First-principles data

the reaction RhCl(PF3)2* → RhCl(PF3)* + PF3* on Rh(111) precovered with 10.2 O per nm², 1.57 nm² cell by harmonic transition-state theory on rev-vdW-DF2 (remark: this method missed its lab check on clean surfaces' barriers; the barrier may be too high, as the path starts above the reactants' lowest state; may be too fast, as any rise to the separated fragments isn't counted) => log10 of the forward rate constant in s⁻¹ (200 °C) -0.5, log10 of the forward rate constant in s⁻¹ (300 °C) 1.8, log10 of the forward rate constant in s⁻¹ (400 °C) 3.3, log10 of the reaction probability per collision from the gas (300 °C, if the layer doesn't block it) 0.0
reaction IrO(MeCp)* → IrO* + (MeCp)* on Ir(211) by harmonic transition-state theory on rev-vdW-DF2 (remark: this method missed its lab check on barriers; an adsorbate's ring lies on the surface, and has nearly left its metal) => log10 of the forward rate constant in s⁻¹ (200 °C) 11.2, log10 of the forward rate constant in s⁻¹ (300 °C) 11.5, log10 of the forward rate constant in s⁻¹ (400 °C) 11.7
the reaction MoO2(acac)2* → MoO2(CH3C(O)CC(CH3)O)(acac)* + H* on Mo(110) precovered with 3.4 C2H5 per nm², 1.75 nm² cell, acac: acetylacetonate by harmonic transition-state theory on RPBE//rev-vdW-DF2 (remark: may be too fast, as any rise to the separated fragments isn't counted) => log10 of the forward rate constant in s⁻¹ (200 °C) 6.8, log10 of the forward rate constant in s⁻¹ (300 °C) 7.9, log10 of the forward rate constant in s⁻¹ (400 °C) 8.8, log10 of the reaction probability per collision from the gas (300 °C, if the layer doesn't block it) -6.5
splitting of surface-bound AlH(CH$_{3}$)$_{2}$ into adsorbed Al(CH$_{3}$)$_{2}$ and one hydrogen adatom on the aluminum-terminated (100) face of RuAl precovered with 22.3 ruthenium atoms per square nanometer, cell cross-section 1.07 nm^2 by harmonic transition-state theory on r²SCAN+rVV10//rev-vdW-DF2 (remark: the same calculation in rev-vdW-DF2 missed its lab check on clean surfaces' barriers; a bond is so stretched that an adsorbate may be little more than its pieces; the program warned about an electronic state; an adsorbed state may be short-lived; it may split as it lands; the layer has a lower arrangement that the search missed; the layer is metastable) => log10 of the forward rate constant in s⁻¹ (200 °C) 12.8, log10 of the forward rate constant in s⁻¹ (300 °C) 12.8, log10 of the forward rate constant in s⁻¹ (400 °C) 12.9
reaction Hf(N(CH3)2)3* → Hf(N(CH3)2)2* + N(CH3)2* on Si-terminated HfSi(210) (axes b < c < a) by harmonic transition-state theory on rev-vdW-DF2 (remark: this method missed its lab check on barriers; the saddle has no imaginary mode on a rigid slab) => log10 of the forward rate constant in s⁻¹ (200 °C) -0.5, log10 of the forward rate constant in s⁻¹ (300 °C) 2.0, log10 of the forward rate constant in s⁻¹ (400 °C) 3.8, log10 of the backward rate constant in s⁻¹ (300 °C, per site at unit coverages) 7.8
the reaction NiCl2* → NiCl* + Cl* on Si-terminated NiSi2(111) precovered with 7.8 H per nm², 1.15 nm² cell by harmonic transition-state theory on optB88-vdW//rev-vdW-DF2 (remark: the same calculation in rev-vdW-DF2 missed its lab check on clean surfaces' barriers; the layer rearranges into a higher form than its reference, and a lower one may exist; it may split as it lands) => log10 of the forward rate constant in s⁻¹ (200 °C) 7.0, log10 of the forward rate constant in s⁻¹ (300 °C) 7.9, log10 of the forward rate constant in s⁻¹ (400 °C) 8.6
reaction Co(tmeda)(C2H4)Cl* → Co(tmeda)Cl* + C2H4* on Co(0001), tmeda: tetramethylethylenediamine by harmonic transition-state theory on RPBE//rev-vdW-DF2 (remark: a bond is so stretched that an adsorbate may be little more than its pieces; only an estimate, as no saddle converged) => log10 of the forward rate constant in s⁻¹ (200 °C) 12.8, log10 of the forward rate constant in s⁻¹ (300 °C) 12.7, log10 of the forward rate constant in s⁻¹ (400 °C) 12.6
Al(CH$_{2}$CHCH$_{2}$)I* → Al(CH$_{2}$CHCH$_{2}$)* + I* on the Al-terminated NiAl(100) surface by harmonic transition-state theory on r²SCAN+rVV10//rev-vdW-DF2 (remark: the same calculation in rev-vdW-DF2 missed its lab check on barriers) => log10 of the forward rate constant in s⁻¹ (200 °C) 12.3, log10 of the forward rate constant in s⁻¹ (300 °C) 12.3, log10 of the forward rate constant in s⁻¹ (400 °C) 12.3, log10 of the backward rate constant in s⁻¹ (300 °C, per site at unit coverages) 7.8
the reaction CH3OH* → CH3* + OH* on Ru(0001) precovered with 5.9 CH3 per nm², 1.02 nm² cell by harmonic transition-state theory on optB88-vdW//rev-vdW-DF2 (remark: the same calculation in rev-vdW-DF2 missed its lab check on clean surfaces' barriers) => log10 of the forward rate constant in s⁻¹ (200 °C) -0.7, log10 of the forward rate constant in s⁻¹ (300 °C) 1.9, log10 of the forward rate constant in s⁻¹ (400 °C) 3.7, log10 of the backward rate constant in s⁻¹ (300 °C, per site at unit coverages) -5.5, log10 of the reaction probability per collision from the gas (300 °C, if the layer doesn't block it) -9.5
the reaction Zr(C2H4)CpCl2* → ZrCpCl2* + C2H4* on Al-terminated D023-ZrAl3(110) by harmonic transition-state theory on r²SCAN+rVV10//rev-vdW-DF2 (remark: the same calculation in rev-vdW-DF2 missed its lab check on barriers) => log10 of the forward rate constant in s⁻¹ (200 °C) 11.5, log10 of the forward rate constant in s⁻¹ (300 °C) 11.7, log10 of the forward rate constant in s⁻¹ (400 °C) 11.8, log10 of the backward rate constant in s⁻¹ (300 °C, per site at unit coverages) 8.3
splitting of surface-bound MoI$_{4}$ into adsorbed MoI$_{3}$ and one iodine adatom on the silicon-terminated (110) face of Mo$_{3}$Si precovered with 14.8 hydrogen atoms per square nanometer, cell cross-section 1.35 nm^2 by harmonic transition-state theory on optB88-vdW//rev-vdW-DF2 (remark: the same calculation in rev-vdW-DF2 missed its lab check on clean surfaces' barriers; the layer rearranges into a higher form than its reference, and a lower one may exist; an adsorbed state may be short-lived; may be too fast, as any rise to the separated fragments isn't counted) => log10 of the forward rate constant in s⁻¹ (200 °C) 6.7, log10 of the forward rate constant in s⁻¹ (300 °C) 7.8, log10 of the forward rate constant in s⁻¹ (400 °C) 8.6
Al(CH$_{3}$)$_{3}$Cl* + NiCl* → Al(CH$_{3}$)$_{2}$Cl* + Ni(CH$_{3}$)Cl* on Ni$_{2}$Al$_{3}$(10$\bar{1}$1) (Al termination) by harmonic transition-state theory on optB88-vdW//rev-vdW-DF2 (remark: the same calculation in rev-vdW-DF2 missed its lab check on barriers; the barrier may be far too high, as the path may not begin at the reactant's lowest pose; only an estimate, as no saddle converged) => log10 of the forward rate constant in s⁻¹ (200 °C, per site at unit coverages) -6.2, log10 of the forward rate constant in s⁻¹ (300 °C, per site at unit coverages) -3.4, log10 of the forward rate constant in s⁻¹ (400 °C, per site at unit coverages) -1.5, log10 of the backward rate constant in s⁻¹ (300 °C, per site at unit coverages) -6.7
reaction Mo(cyclo[CCHCHCHCH])(Cp)* → Mo(Cp)* + cyclo[CCHCHCHCH]* on Si-terminated hexagonal MoSi2(10-11) by harmonic transition-state theory on optB88-vdW//rev-vdW-DF2 (remark: the same calculation in rev-vdW-DF2 missed its lab check on barriers; the saddle has no imaginary mode on a rigid slab) => log10 of the forward rate constant in s⁻¹ (200 °C) 9.4, log10 of the forward rate constant in s⁻¹ (300 °C) 10.0, log10 of the forward rate constant in s⁻¹ (400 °C) 10.4, log10 of the backward rate constant in s⁻¹ (300 °C, per site at unit coverages) 7.0
reaction MoH2Cp2* + H* → MoHCp2* + H2* on Si-terminated Mo5Si3(110) by harmonic transition-state theory on rev-vdW-DF2 (remark: this method missed its lab check on barriers; a lower path, on which other bonds change too, may exist) => log10 of the forward rate constant in s⁻¹ (200 °C, per site at unit coverages) -4.4, log10 of the forward rate constant in s⁻¹ (300 °C, per site at unit coverages) -1.3, log10 of the forward rate constant in s⁻¹ (400 °C, per site at unit coverages) 0.9, log10 of the backward rate constant in s⁻¹ (300 °C, per site at unit coverages) -3.3
step H$_{2}$O* + F* → HF* + OH* on θ-CuAl$_{2}$(101) terminated by Al/Cu by harmonic transition-state theory on RPBE//rev-vdW-DF2 (remark: a lower minimum lies just before the saddle) => log10 of the forward rate constant in s⁻¹ (200 °C, per site at unit coverages) 7.0, log10 of the forward rate constant in s⁻¹ (300 °C, per site at unit coverages) 8.2, log10 of the forward rate constant in s⁻¹ (400 °C, per site at unit coverages) 9.1
cyclo[C(CO)CCHCHCH]* → cyclo[CCCHCHCH]* + CO* on the Pt(111) surface by harmonic transition-state theory on rev-vdW-DF2 (remark: this method missed its lab check on barriers) => log10 of the forward rate constant in s⁻¹ (200 °C) 3.8, log10 of the forward rate constant in s⁻¹ (300 °C) 5.6, log10 of the forward rate constant in s⁻¹ (400 °C) 6.8, log10 of the backward rate constant in s⁻¹ (300 °C, per site at unit coverages) 4.9
SiCl$_{2}$OCH(CH$_{3}$)$_{2}$* → CH$_{3}$CH(CH$_{3}$)O* + SiCl$_{2}$* on the Si/Ti-terminated C54-TiSi$_{2}$(131) surface, indexed with a < b < c by harmonic transition-state theory on rev-vdW-DF2 (remark: this method missed its lab check on barriers; the saddle has no imaginary mode on a rigid slab; the barrier may be too low, as DFT didn't follow the whole path) => log10 of the forward rate constant in s⁻¹ (200 °C) 7.4, log10 of the forward rate constant in s⁻¹ (300 °C) 8.4, log10 of the forward rate constant in s⁻¹ (400 °C) 9.1, log10 of the backward rate constant in s⁻¹ (300 °C, per site at unit coverages) 2.4
splitting of surface-bound Si$_{2}$Cl$_{6}$ into adsorbed SiCl$_{2}$SiCl$_{3}$ and one chlorine adatom on the silicon-terminated (10$\bar{1}$2) face of TaSi$_{2}$ precovered with 5.2 iodine atoms per square nanometer, cell cross-section 1.53 nm^2 by harmonic transition-state theory on r²SCAN+rVV10//rev-vdW-DF2 (remark: the same calculation in rev-vdW-DF2 missed its lab check on clean surfaces' barriers; the saddle has no imaginary mode on a rigid slab; may be too fast, as any rise to the separated fragments isn't counted) => log10 of the forward rate constant in s⁻¹ (200 °C) -6.2, log10 of the forward rate constant in s⁻¹ (300 °C) -3.1, log10 of the forward rate constant in s⁻¹ (400 °C) -0.9, log10 of the reaction probability per collision from the gas (300 °C, if the layer doesn't block it) -15.2